Simulation summary

Formula, Symmetry, System, Functional, Remark, WF [eV]
aluminium sulphide (Al2S3), -, "Zn_{Al} center (6-fold site) in a sheet, 1 out of 8", HISS, doubtful, 7.32
Pd5Sn, "C2/m, monoclinic", "(110) slab, t_film = 10.8 Å", r²SCAN, -, 4.73
Cu4Al3, "R3m, rhombohedral", "(11-20) slab, t_film = 6.8 Å", PBEsol, -, 4.37
neptunyl(VI) fluoride (NpO2F2), "R-3m, rhombohedral", "isolated sheet, layer number N = 1", rev-vdW-DF2+SOC, doubtful, 7.55